DFT results

Task: estimate the r2SCAN+rVV10 result for the reaction Si-O + HF → Si-F + H-O of one molecule with one Si-O bond in glassy SiO_x at x = 1.75 (Si40O70 structural model) (at one 1.63 Å bond picked as typical, with the attacked Si bonded to 3 O and 1 Si, and the leaving O to 2 Si at an angle of 147° to the bond, in the product) (remark: the glass is a bond-switching model; the attacked bond doesn't fully break).
Answer: partial charge of the attacked silicon from Bader analysis 2.62 e, AIM charge on the departing oxygen atom -1.54 e, Bader charge of the fluorine from the molecule -0.87 e and Bader charge of the transferred hydrogen 0.69 e

Q: What does hybrid DFT (HSE06) give for the As_{i} defect in Si (charge 0, spin 1/2, about Cs symmetry, nucleus: Si with 4 Si at 2.36 to 2.39 Å, 3.04 Å from the atom with the most spin, mean of 2 alike) (remark: the isotropic part lacks core polarization)?
A: The ²⁹Si a_iso is -62.4 MHz and the A_dip(²⁹Si) (A∥ = A_iso + 2A_dip) is -1.32 MHz.

Task: estimate the DFT (r2SCAN) result for S substituting for Al at the coincidence interface of RuAl(110) with Ti(0001) (substituting on the most compressed Al site, one solute atom per 1.26 nm², matched at 10:18 surface cells, rotated by 5.3°, Ti strained by -2.2% and -4.2%) (remark: not checked against measurements; an idealized interface, with no sites tried inside the Ti).
Answer: E_seg relative to a substitutional site in bulk RuAl (negative if bound) 0.20 eV

Q: What does HSE06 (partly with r2SCAN force constants) + T-matrix and Boltzmann transport give for the Mg_{Be} defect in wurtzite BeO (charge -2, no free-carrier scattering, 1e20 defects/cm³, averaged over directions) (remark: the same calculation in r2SCAN missed its lab check on dopants that give free carriers; the defect's scattering is probably a little low)?
A: The κ_ph at T = 200 K is 102 W/mK, the κ_ph at T = 400 K is 85.6 W/mK and the κ_ph at T = 600 K is 70.9 W/mK.

Task: estimate the HSE06 on r2SCAN geometries result for a Zn atom (bonded to 4 O; 3.29 Å from the defect) at an O vacancy holding one H (charge +1; as H on metal; the missing O was bonded to 1 In and 2 Ga; nearest metals Ga at 1.8 Å, Ga at 1.8 Å, In at 2.2 Å, Zn at 3.4 Å and In at 3.4 Å) in amorphous InGaZnO4 of low density (5.53 g/cm³) (remark: such values missed their lab check; a learned potential made the glass).
Answer: ⁶⁷Zn quadrupolar coupling constant C_Q 16.9 MHz

Q: What does r2SCAN + one-dimensional multiphonon theory with HSE06 coupling give for the Fe_{i} defect in beta-Si3N4 (space group #176) (net spin 3 μB at charge +1 and 2 μB at charge 0) (remark: other routes probably dominate; such values missed their lab check badly, and real capture can be far faster)?
A: The direct multiphonon electron capture cross-section at room temperature, charge state +1 is 3.4e-20 cm².

Q: What does ωB97M-V//r2SCAN+rVV10 give for the reaction O-[C4H12NSi]* + HfCl4 → O-HfCl3* + [C4H12NSi]Cl at a full inhibitor layer of bis(dimethylamino)dimethylsilane (bound by SiMe2(NMe2)2 + H* → SiC4H12N* + C2H7N; 1.7 per nm²), less one molecule per cell, on amorphous HfO2 with 6.7 OH/nm² (1.19 nm² cell) (remark: not checked against measurements; from a constrained structure, not a true saddle; one patch of a glass that a learned potential made; other bonds change too)?
A: The E_TS relative to the separated reactants is -0.32 eV and the activation energy from the adsorbed state is 1.91 eV.

Task: estimate the r2SCAN+rVV10 result for TiCp2Cl2 adsorbed on α-cristobalite SiO2(101) with 4.9 single silanols per nm² (coverage 0.61 per nm², intact) (remark: this method missed its lab check).
Answer: E_ads (negative for stable adsorption) -0.95 eV

Task: estimate the rev-vdW-DF2 result for Ru(Me-amd)2(CO)2 adsorbed on Ru(10-15) (Me-amd: N,N'-dimethylacetamidinate) (remark: this method missed its lab check; some starts fell apart, so it may be short-lived).
Answer: adsorption energy (negative values indicate binding) -5.67 eV and E_form (ref. Ru(s), CH4(g), NH3(g), H2O(g), H2(g)) 7.48 eV

Q: What does ωB97X-D3(BJ) give for WOCl4 + SiH(CH3)3 → WH(O)Cl3 + SiCl(CH3)3 (gas-phase ligand exchange)?
A: The W-H bond length in the first product (bond formed by the reaction) is 1.69 Å, the MBO of the newly formed W–H bond in product 1 is 0.91, the net atomic charge of W in the first product by Hirshfeld partitioning is 0.64 e, the interatomic distance R(Si-Cl) of the newly created bond in the second product is 2.08 Å, the Mayer bond order between the newly bonded Si and Cl atoms in the second product is 1.09 and the partial atomic charge of silicon in the second product (Hirshfeld method) is 0.39 e.

Q: What does ωB97M-V//ωB97X-D3(BJ) give for the formation of the CO⁺/Ni(CO)2(N2)⁻ ion pair in electron collisions with free Ni(CO)3(N2) molecules (remark: not checked against measurements; the double hybrid and the other functionals disagree)?
A: The thermodynamic threshold energy at 0 K is 14.59 eV.

Q: What does r2SCAN+rVV10 give for wurtzite AlN with 50% Sc on the cation sublattice, the Sc atoms filling neighboring basal planes in turn (stress-free, Al24Sc24N48 cell)?
A: The ε_11^S (static, ⊥ c) is 10.45 and the static dielectric constant along c at fixed strain is 11.73.